Calculated properties

Compound; Case; Theory; Remark; O K-edge XANES onset shift (same atom, with defect minus without) [eV]; O K-edge XANES centroid shift (same atom, with defect minus without) [eV]
InGaZnO4 quenched into the amorphous state at 3 K ps⁻¹; "O atom (neighbours Ga at 1.96 Å (which has 4 O), In at 2.09 Å (5 O), In at 2.17 Å (5 O), Zn at 2.25 Å (5 O); 1.8 Å from the defect) at an O vacancy (charge +2; the missing O was bonded to 2 In and 1 Ga; nearest metals In at 2.0 Å, Ga at 2.1 Å, Ga at 2.5 Å, In at 2.7 Å and Ga at 3.3 Å)"; r²SCAN with a full core hole; "such values missed their lab check; a learned potential made the glass"; 0.43; -0.40